Calculated properties

Q: What does r²SCAN give for FeCo5Pt12 [Cmmm, No. 65]?
A: The states at Fermi level with spin-orbit coupling is 0.59 per eV per atom and the cohesive energy with spin-orbit coupling is 5.14 eV/atom.

Task: estimate the r²SCAN result for ZrTi5Ir6 [Immm, No. 71].
Answer: states at Fermi level with spin-orbit coupling 0.63 per eV per atom and cohesive energy with spin-orbit coupling 6.54 eV/atom